DFT results

## yttrium scandium phosphide (Y2ScP3) [I4/mmm]
HSE06 results
theoretical band-gap energy: 0.0 eV